First-principles data

According to GGA-PBEsol, RbMg3CdP3 [No. 25] has an electron effective mass of 0.37 electron masses. At the HSE level, NaBaTiBiO6 [F-43m] (-0.5% biaxial strain in the (001) plane) (remark: doubtful) shows an electron effective mass of 0.35 electron masses. According to r2SCAN+rVV10, SnBrI [No. 62] has an electron effective mass of 0.44 electron masses. At the r²SCAN level, PbBeZnSe3 [No. 156] shows an electron effective mass of 0.58 electron masses. According to HSE, LaYO2Te [No. 107] (under biaxial strain of -2.4% in the (001) plane) has an electron effective mass of 2.87 electron masses. According to r²SCAN, anti-B-sesquioxide-type Mg3N2 [C2/m] has an electron effective mass of 0.20 electron masses. At the HSE level, Zn5CdB2P2O14 [No. 1] shows an electron effective mass of 0.45 electron masses. According to optB86b-vdW, Cu2ZnTiS2Se2 [No. 42] has an electron effective mass of 1.16 electron masses. According to rev-vdW-DF2, alpha-As2Te3 (+3% [001] uniaxial strain) (remark: doubtful: the gap is so narrow that the bands may be inverted) has an electron effective mass of 0.17 electron masses. When unstrained As2Te3 (C2/m) is measured, the electron mass is 0.36 m_e (300 K). According to r²SCAN, Mg2YSbO6 [No. 146] has an electron effective mass of 0.46 electron masses. According to r2SCAN+rVV10, CsMg3ZnPAs2 [No. 25] (under biaxial strain of -1.5% in the (010) plane) has an electron effective mass of 0.33 electron masses. According to r2SCAN+rVV10+SOC, BaAl2Ga2O7 [P63/m] (at 1.5 GPa) has an electron effective mass of 0.39 electron masses. At the HSE level, In2Al3AsP4 [R3m] (+1.6% biaxial strain in the (0001) plane) shows an electron effective mass of 0.35 electron masses. According to WC, CsCrTe2 [No. 160] (under biaxial strain of +1% in the (0001) plane) has an electron effective mass of 0.33 electron masses. At the GGA-PBEsol level, InGa3Al4N8 [No. 156] (under 6 GPa pressure) shows an electron effective mass of 0.32 electron masses. At the mBEEF level, C8H18N2Te4 [C2/m] shows an electron effective mass of 1.32 electron masses.